Within r2SCAN meta-GGA, GaCo$_{6}$Sc$_{12}$ (space group Im$\bar{3}$) is found to have a density of states at the Fermi level of 0.65 per eV per atom.
SnCu$_{4}$Ni (space group Pmmn) was studied in r2SCAN meta-GGA, where its density of states at the Fermi level equals 0.43 per eV per atom.
Sn$_{23}$Co$_{6}$Ho$_{7}$ (space group P$\bar{3}$m1) was studied in r2SCAN meta-GGA, where its d$_{NN}$(Co–Sn) equals 2.56 Å, its closest Sn–Sn contact distance equals 2.90 Å and its d$_{NN}$(Ho–Sn) equals 3.07 Å.
Within r2SCAN+rVV10, C$_{2}$H$_{6}$O$_{6}$P$_{2}$Pu (space group P2$_{1}$/c) is found to have a magnetic polarization J of 0.24 T.